First-principles data

formula & symmetry & theory & hydrostatic bulk modulus [GPa] \\
\hline
Zn2(SeO3)F2 & Pnma & r2SCAN & 80.4 \\
WNa5O4N & No. 36 & r2SCAN & 64.1 \\
AlGeTe & R-3m & r2SCAN+rVV10 & 28.7 \\
PN2H & No. 19 & r2SCAN & 61.7 \\